Computed values

Calculations on intermetallic YCu$_4$ZnGa$_2$ (R-3m, no. 166) with DFT (r2SCAN) yield an electrons per atom (filled shells, Y 4d) of 2.2, a band centre from the Fermi level (filled shells, Y 4d) of -2.05 eV, an electrons per atom (filled shells, Cu 3d) of 9.7, a band centre from the Fermi level (filled shells, Cu 3d) of -3.40 eV, an electrons per atom (filled shells, Zn 3d) of 10 and a band centre from the Fermi level (filled shells, Zn 3d) of -7.81 eV. Calculations on lutetium zinc gallium oxide (LuZn$_3$GaO$_6$) (R3m, no. 160) with DFT (r2SCAN) yield an electrons per atom (filled shells, Ga 4s) of 0.5, a band centre from the valence band top (filled shells, Ga 4s) of -6.49 eV, an electrons per atom (filled shells, Ga 4p) of 0.8, a band centre from the valence band top (filled shells, Ga 4p) of -4.48 eV, an electrons per atom (filled shells, O 2p) of 5.2 and a band centre from the valence band top (filled shells, O 2p) of -2.78 eV. Calculations on Cu$_2$GaAlSe$_2$S$_2$ (C2, no. 5) with DFT (r2SCAN) yield an electrons per atom (filled shells, Se 4p) of 4.7, a band centre from the valence band top (filled shells, Se 4p) of -3.73 eV, an electrons per atom (filled shells, S 3p) of 4.8 and a band centre from the valence band top (filled shells, S 3p) of -4.35 eV. Calculations on zirconium cobalt iridium arsenide (Zr$_2$CoIrAs$_2$) (Pm, no. 6) with DFT (r2SCAN) yield an electrons per atom (filled shells, Zr 4d) of 3.1, a band centre from the valence band top (filled shells, Zr 4d) of -2.36 eV, an electrons per atom (filled shells, Co 3d) of 8.0, a band centre from the valence band top (filled shells, Co 3d) of -1.37 eV, an electrons per atom (filled shells, Ir 5d) of 8.0 and a band centre from the valence band top (filled shells, Ir 5d) of -2.90 eV. With DFT (r2SCAN), we obtain for intermetallic La$_2$Ag$_3$AuSn$_4$ (P-4m2, no. 115) an electrons per atom (filled shells, La 5d) of 2.1, a band centre from the Fermi level (filled shells, La 5d) of -2.13 eV, an electrons per atom (filled shells, La 4f) of 0.2, a band centre from the Fermi level (filled shells, La 4f) of -1.40 eV, an electrons per atom (filled shells, Ag 4d) of 9.7 and a band centre from the Fermi level (filled shells, Ag 4d) of -5.41 eV. With DFT (r2SCAN), we obtain for yttrium tin germanide (Y$_4$SnGe$_2$) (I-42d, no. 122) an electrons per atom (filled shells, Ge 4s) of 1.4, a band centre from the Fermi level (filled shells, Ge 4s) of -8.40 eV, an electrons per atom (filled shells, Ge 4p) of 3.3 and a band centre from the Fermi level (filled shells, Ge 4p) of -2.14 eV. With DFT (r2SCAN), we obtain for intermetallic Ta$_{10}$Nb$_3$ (P-1, no. 2) an electrons per atom (filled shells, Ta 5d) of 4.0, a band centre from the Fermi level (filled shells, Ta 5d) of -1.71 eV, an electrons per atom (filled shells, Nb 4d) of 4.4 and a band centre from the Fermi level (filled shells, Nb 4d) of -1.66 eV. With DFT (r2SCAN), we obtain for La2RuRh3Sb4 (P-4m2) an electrons per atom (filled shells, Rh 4d) of 8.5, a band centre from the Fermi level (filled shells, Rh 4d) of -2.82 eV, an electrons per atom (filled shells, Sb 5s) of 1.5, a band centre from the Fermi level (filled shells, Sb 5s) of -10.26 eV, an electrons per atom (filled shells, Sb 5p) of 3.3 and a band centre from the Fermi level (filled shells, Sb 5p) of -3.93 eV. With r²SCAN+U, we obtain for sodium ytterbium chromium oxide (Na$_3$Yb$_2$CrO$_6$) (C2/m, no. 12) an electrons per atom (filled shells, O 2p) of 5.1 and a band centre from the valence band top (filled shells, O 2p) of -2.53 eV. Calculations on Sc5PdIn4 (P4/mmm) with DFT (r2SCAN) yield an electrons per atom (filled shells, In 5p) of 2.5 and a band centre from the Fermi level (filled shells, In 5p) of -2.54 eV. With r²SCAN+U, we obtain for barium zinc plutonium oxide (Ba$_4$ZnPu$_3$O$_{12}$) (P-1, no. 2) an electrons per atom (filled shells, Pu 5f) of 4.8, a band centre from the valence band top (filled shells, Pu 5f) of -1.77 eV, an electrons per atom (filled shells, O 2p) of 4.9 and a band centre from the valence band top (filled shells, O 2p) of -2.76 eV. With DFT (r2SCAN), we obtain for Sr2Rh3PtSb4 (P-4m2) an electrons per atom (filled shells, Sb 5p) of 3.6 and a band centre from the Fermi level (filled shells, Sb 5p) of -3.71 eV. With DFT (r2SCAN), we obtain for BaAs$_2$O$_6$ (P-31m, no. 162) an electrons per atom (filled shells, O 2p) of 5.0 and a band centre from the valence band top (filled shells, O 2p) of -2.09 eV. Calculations on rubidium potassium sulfide (RbKS) (Pnma, no. 62) with r²SCAN+rVV10 yield an electrons per atom (filled shells, Rb 4p) of 6.0, a band centre from the valence band top (filled shells, Rb 4p) of -10.80 eV, an electrons per atom (filled shells, K 3p) of 6.0, a band centre from the valence band top (filled shells, K 3p) of -13.16 eV, an electrons per atom (filled shells, S 3p) of 5.4 and a band centre from the valence band top (filled shells, S 3p) of -0.36 eV. With DFT (r2SCAN), we obtain for Sr2Mg2Zn3 (C2/m) an electrons per atom (filled shells, Zn 3d) of 10 and a band centre from the Fermi level (filled shells, Zn 3d) of -7.33 eV. Calculations on palladium chromium sulfide (PdCr$_2$S$_4$) (Fd-3m, no. 227) with DFT (r2SCAN) yield an electrons per atom (filled shells, Pd 4d) of 8.9, a band centre from the Fermi level (filled shells, Pd 4d) of -2.62 eV, an electrons per atom (filled shells, Cr 3d) of 4.7, a band centre from the Fermi level (filled shells, Cr 3d) of -2.29 eV, an electrons per atom (filled shells, S 3p) of 4.6 and a band centre from the Fermi level (filled shells, S 3p) of -3.55 eV. With r²SCAN+rVV10, we obtain for Zn$_3$(TeO$_3$)$_2$Cl$_2$ (C2/m, no. 12) an electrons per atom (filled shells, Zn 3d) of 9.9, a band centre from the valence band top (filled shells, Zn 3d) of -4.77 eV, an electrons per atom (filled shells, Te 5s) of 1.3, a band centre from the valence band top (filled shells, Te 5s) of -8.74 eV, an electrons per atom (filled shells, Te 5p) of 1.9 and a band centre from the valence band top (filled shells, Te 5p) of -4.54 eV. With DFT (r2SCAN), we obtain for calcium yttrium silver selenide (CaYAgSe$_3$) (P2$_1$/m, no. 11) an electrons per atom (filled shells, Ag 4d) of 9.8, a band centre from the valence band top (filled shells, Ag 4d) of -4.17 eV, an electrons per atom (filled shells, Y 4d) of 1.8, an electrons per atom (filled shells, Se 4p) of 4.9 and a band centre from the valence band top (filled shells, Se 4p) of -2.46 eV. Calculations on neodymium copper antimonide (NdCuSb$_2$) (P4/nmm, no. 129) with DFT (r2SCAN) yield an electrons per atom (filled shells, Sb 5p) of 3.6 and a band centre from the Fermi level (filled shells, Sb 5p) of -3.00 eV. Calculations on intermetallic Rh$_2$Pd$_{13}$ (P-1, no. 2) with DFT (r2SCAN) yield an electrons per atom (filled shells, Rh 4d) of 8.1, a band centre from the Fermi level (filled shells, Rh 4d) of -2.65 eV, an electrons per atom (filled shells, Pd 4d) of 9.2 and a band centre from the Fermi level (filled shells, Pd 4d) of -2.70 eV. With DFT (r2SCAN), we obtain for lanthanum zirconium germanide (La$_2$Zr$_3$Ge$_4$) (P2$_1$/c, no. 14) an electrons per atom (filled shells, Ge 4s) of 1.3, a band centre from the Fermi level (filled shells, Ge 4s) of -8.38 eV, an electrons per atom (filled shells, Ge 4p) of 3.0 and a band centre from the Fermi level (filled shells, Ge 4p) of -2.32 eV. With DFT (r2SCAN), we obtain for scandium palladium gallium silicide (Sc$_2$Pd$_4$GaSi) (Amm2, no. 38) an electrons per atom (filled shells, Sc 3d) of 1.7, a band centre from the Fermi level (filled shells, Sc 3d) of -2.17 eV, an electrons per atom (filled shells, Pd 4d) of 9.2, a band centre from the Fermi level (filled shells, Pd 4d) of -3.57 eV, an electrons per atom (filled shells, Ga 4s) of 1.3 and a band centre from the Fermi level (filled shells, Ga 4s) of -6.83 eV. With r²SCAN+rVV10, we obtain for BiTiAsO$_5$ (P-1, no. 2) an electrons per atom (filled shells, As 4s) of 1.3, a band centre from the valence band top (filled shells, As 4s) of -6.99 eV, an electrons per atom (filled shells, As 4p) of 1.7, a band centre from the valence band top (filled shells, As 4p) of -4.20 eV, an electrons per atom (filled shells, O 2p) of 4.9 and a band centre from the valence band top (filled shells, O 2p) of -3.18 eV. With DFT (r2SCAN), we obtain for intermetallic Mg$_3$Rh$_2$IrIn$_3$ (P-62m, no. 189) an electrons per atom (filled shells, In 5p) of 2.5 and a band centre from the Fermi level (filled shells, In 5p) of -3.34 eV. Calculations on intermetallic Ti$_5$Pt$_6$Zn (Immm, no. 71) with DFT (r2SCAN) yield an electrons per atom (filled shells, Ti 3d) of 2.9, a band centre from the Fermi level (filled shells, Ti 3d) of -2.35 eV, an electrons per atom (filled shells, Pt 5d) of 8.9, a band centre from the Fermi level (filled shells, Pt 5d) of -4.24 eV, an electrons per atom (filled shells, Zn 3d) of 10 and a band centre from the Fermi level (filled shells, Zn 3d) of -7.61 eV. With DFT (r2SCAN), we obtain for intermetallic Ti$_6$VIn (R-3m, no. 166) an electrons per atom (filled shells, In 5p) of 3.0 and a band centre from the Fermi level (filled shells, In 5p) of -2.43 eV. Calculations on Ge(SO$_4$)$_2$ (C2/c, no. 15) with r²SCAN+rVV10 yield an electrons per atom (filled shells, O 2p) of 4.8 and a band centre from the valence band top (filled shells, O 2p) of -2.74 eV. With DFT (r2SCAN), we obtain for intermetallic Ca$_5$Ag$_2$Zn (I4/mcm, no. 140) an electrons per atom (filled shells, Ag 4d) of 9.9, a band centre from the Fermi level (filled shells, Ag 4d) of -5.19 eV, an electrons per atom (filled shells, Zn 3d) of 10 and a band centre from the Fermi level (filled shells, Zn 3d) of -7.05 eV. With DFT (r2SCAN), we obtain for calcium palladium silver arsenide (Ca$_2$Pd$_3$AgAs$_4$) (P-4m2, no. 115) an electrons per atom (filled shells, As 4p) of 3.9 and a band centre from the Fermi level (filled shells, As 4p) of -3.59 eV. With DFT (r2SCAN), we obtain for copper iron chromium sulfide (CuFeCrS$_4$) (P4$_1$22, no. 91) an electrons per atom (filled shells, Cu 3d) of 9.6, a band centre from the Fermi level (filled shells, Cu 3d) of -2.58 eV, an electrons per atom (filled shells, Fe 3d) of 6.4, a band centre from the Fermi level (filled shells, Fe 3d) of -3.24 eV, an electrons per atom (filled shells, Cr 3d) of 4.7 and a band centre from the Fermi level (filled shells, Cr 3d) of -2.62 eV. With DFT (r2SCAN), we obtain for AlAsTe (P2$_1$3, no. 198) an electrons per atom (filled shells, Al 3p) of 1.9, an electrons per atom (filled shells, As 4s) of 1.6, a band centre from the valence band top (filled shells, As 4s) of -10.91 eV, an electrons per atom (filled shells, As 4p) of 3.6, a band centre from the valence band top (filled shells, As 4p) of -3.21 eV and an electrons per atom (filled shells, Te 5s) of 1.7. With DFT (r2SCAN), we obtain for intermetallic RhPtCuIn (F-43m, no. 216) an electrons per atom (filled shells, Rh 4d) of 8.5, a band centre from the Fermi level (filled shells, Rh 4d) of -1.93 eV, an electrons per atom (filled shells, Pt 5d) of 9.1, a band centre from the Fermi level (filled shells, Pt 5d) of -3.21 eV, an electrons per atom (filled shells, Cu 3d) of 9.7 and a band centre from the Fermi level (filled shells, Cu 3d) of -2.20 eV.